DFT results

When Si$_2$H$_6$* → SiH$_3$SiH$_2$* + H* on Ni-precovered, Si-terminated NiSi$_2$(111) (15.6 Ni/nm²) (surface cell area 1.15 nm²) is calculated with optB88-vdW//rev-vdW-DF2 (remark: the same calculation in rev-vdW-DF2 missed its lab check on clean surfaces' barriers; the surface itself rearranges), the transition-state energy relative to the separately adsorbed products is 0.55 eV and the saddle-point energy with respect to the gaseous reactant is -1.56 eV.

When the reaction Mo(PhMe)2* → Mo(cyclo[C(CH2)CHCHCHCHCH])(PhMe)* + H* on Mo(110) precovered with 9.1 O per nm² (surface cell area 1.75 nm²) is calculated with rev-vdW-DF2 (remark: this method missed its lab check on clean surfaces' barriers; the barrier may be too high, as the path starts above the reactants' lowest state; the layer rearranges into a higher form than its reference, and a lower one may exist), the transition-state energy relative to the separately adsorbed products is 2.66 eV.

When the reaction SiH2I2* → SiHI2* + H* on Si-terminated CoSi2(111) precovered with 2.7 Me-amd per nm² (1.49 nm² cell, Me-amd: N,N'-dimethylacetamidinate) is calculated with optB88-vdW//rev-vdW-DF2 (remark: the same calculation in rev-vdW-DF2 missed its lab check on clean surfaces' barriers; the layer rearranges into a lower form than its reference; the layer rearranges into a higher form than its reference, and a lower one may exist; the layer has a lower arrangement that the search missed; the barrier may be too low, as DFT didn't follow the whole path), the transition-state energy relative to the separately adsorbed products is 1.29 eV.

We ran optB88-vdW//rev-vdW-DF2 on the surface reaction HCOOH_ads → CHOH_ads + O_ads on Ir(111) with 7.8 × 10¹⁴ cm⁻² of preadsorbed CO (surface cell area 1.03 nm²) (remark: the same calculation in rev-vdW-DF2 missed its lab check on clean surfaces' barriers; the layer rearranges into a higher form than its reference, and a lower one may exist; the barrier may be too high, as the path starts above the reactants' lowest state) and found that its transition-state energy relative to the separately adsorbed products is 0.78 eV.

When the reaction SiH4* → SiH3* + H* on Ru(0001) precovered with 11.8 F per nm² (1.02 nm² cell) is calculated with optB88-vdW//rev-vdW-DF2 (remark: the same calculation in rev-vdW-DF2 missed its lab check on clean surfaces' barriers; an adsorbed state may be short-lived; the barrier may be too high, as the path starts above the reactants' lowest state; the layer rearranges into a higher form than its reference, and a lower one may exist; a lower path, on which other bonds change too, may exist; the barrier may be too low, as DFT didn't follow the whole path), the transition-state energy relative to the separately adsorbed products is 0.87 eV.

When the reaction Si3H8* → SiH3SiHSiH3* + H* on Ru/Si-terminated CsCl-type RuSi(110) precovered with 2.1 tmm per nm² (0.97 nm² cell, tmm: trimethylenemethane) is calculated with RPBE//rev-vdW-DF2 (remark: the surface itself rearranges; a bond is so stretched that an adsorbate may be little more than its pieces; the layer rearranges into a higher form than its reference, and a lower one may exist; the barrier may be far too high, as the path may not begin at the reactant's lowest pose), the transition-state energy relative to the separately adsorbed products is 0.56 eV.

When N$_2$O* dissociation to NO* + N* on O/Rh(111) with 9.9 O atoms/nm² (surface cell area 1.01 nm²) is calculated with rev-vdW-DF2 (remark: this method missed its lab check on clean surfaces' barriers; the layer rearranges into a higher form than its reference, and a lower one may exist; the barrier may be far too high, as the path may not begin at the reactant's lowest pose; the search may have missed a lower arrangement of the layer; the saddle is mainly another motion than the bond's breaking), the transition-state energy relative to the separately adsorbed products is 1.19 eV.

When SiH$_4$* dissociation into SiH$_3$* and H* on the Si-terminated (112) surface of tetragonal MoSi$_2$ with 6.5 preadsorbed I atoms per nm² (surface cell area 1.24 nm²) is calculated with optB88-vdW//rev-vdW-DF2 (remark: the same calculation in rev-vdW-DF2 missed its lab check on clean surfaces' barriers; the surface itself rearranges; the layer rearranges into a lower form than its reference; the layer has a lower arrangement that the search missed), the transition-state energy relative to the separately adsorbed products is 0.82 eV.

We ran r²SCAN+rVV10//rev-vdW-DF2 on the surface reaction Si$_3$H$_8$* → SiH$_3$SiH$_2$SiH$_2$* + H* over CoSi(100) (Co/Si termination) at an acac coverage of 2.6 per nm² (1.56 nm² cell, acac: acetylacetonate) (remark: the same calculation in rev-vdW-DF2 missed its lab check on clean surfaces' barriers; the slab's lower magnetic state isn't used) and found that its transition-state energy relative to the separately adsorbed products is 0.84 eV and its saddle-point energy with respect to the gaseous reactant is -1.15 eV.